Calculated properties

Q: What does PBEsol give for cubic CdKF$_{3}$ (remark: doubtful)?
A: The harmonic mean of the directional hole effective masses is 0.898 m0.